Computed values

the reaction SiH3CH3* → SiH2CH3* + H* on Si-terminated IrSi(011) (axes b < a < c) precovered with 4.4 PF3 per nm², 1.57 nm² cell | rev-vdW-DF2 | Si-H distance in the transition state (breaking bond) 1.59 Å | magnitude of the transition state's imaginary frequency (rigid slab) 45 cm-1 | net Bader charge on the adsorbate in the transition state 0.14 e | zero-point correction to the forward barrier 0.00 eV